Calculated properties

| Compound | Case | Theory | Remark | Result |
|---|---|---|---|---|
| Si(111) with a monolayer of H (one on each outermost Si atom) | etch step (*Si)3Si• + CH2F2(g) → (*Si)3SiF + CH2F(g) (the dangling bond taking F from CH2F2), simulation cell of 1.15 nm² | HSE06-D3(BJ)//r2SCAN+rVV10 | not checked against measurements | binding energy of the reactant to the surface (negative if bound) -0.17 eV; energy of reaction for infinitely separated reactants and products -0.47 eV; adsorbed product complex energy with respect to the isolated reactants -0.62 eV; desorption energy of the gas-phase product 0.15 eV |
| α-quartz SiO2(0001) with 9.7 geminal silanols per nm² | etch step (*O)2SiCl2 + Cl2(g) → (*O)SiCl3 + *OCl (Cl2 breaking the Si-O back bond), 1.44 nm² cell | r2SCAN+rVV10 | not checked against measurements | binding energy of the reactant to the surface (negative if bound) -0.31 eV; product energy relative to the separated reactants 2.07 eV |